DFT results

* Pt2Ni [Immm], (110)-layered antiferromagnetic order: r²SCAN total magnetic moment per atom 0.0 μB/atom